Simulation summary

PBE0-1/3 gives Ge2TeSe in P4/mmm a computed VBM–CBM gap of 1.0 eV.
HSE12+SOC predicts that a (110)-oriented slab of ZrRhCuIn (around 9 Å in thickness) has a computed VBM–CBM gap of 0.0 eV.
In the lab, bulk Zr2Si (tetragonal, I4/mcm) shows a band gap of 0 eV (metallic, no gap). HSEsol gives the (10-10) surface of Zr2Si in P-62m (12.7 Å film) a computed VBM–CBM gap of 0.0 eV.
DFT-HSE06 predicts that YCuMo2O8 in P-1, triclinic (remark: doubtful: the cell's symmetry or starting geometry may have kept it from a lower structure) has a computed VBM–CBM gap of 1.8 eV.
DFT-HSE06 gives the (11-20) surface of MgSc2MnO6 in R-3 (10.5 Å film) a computed VBM–CBM gap of 3.0 eV.
DFT-HSE06 predicts that Nb3Hg2 in I4/mmm, tetragonal has a computed VBM–CBM gap of 0.0 eV.
PBEsol+DMFT predicts that a (010)-oriented CoCrP2 surface in P21/m, monoclinic (10.7 Å slab) has a computed VBM–CBM gap of 0.0 eV.
DFT-HSE06 predicts that a (110)-oriented Ni3Fe surface in P4/mmm, tetragonal (7.0 Å slab) has a computed VBM–CBM gap of 0.0 eV.
DFT-HSE06 predicts that a (100)-oriented FeCo3 surface in I4/mmm, tetragonal (8.7 Å slab) has a computed VBM–CBM gap of 0.0 eV.
N12-SX predicts that a (100)-oriented Cs2PbF2Cl2 surface in I4/mmm, tetragonal (12.2 Å slab) has a computed VBM–CBM gap of 4.5 eV.
Measurements on GeTe2 (phase not stated) find an optical gap of 0.82 eV (film, annealed at 100 °C, partly crystallised, Tauc plot). revTPSS predicts that GeTe2 in P41212, tetragonal has a computed VBM–CBM gap of 0.6 eV.
AM05 gives Al8C2S7O in Cm, monoclinic a computed VBM–CBM gap of 2.1 eV.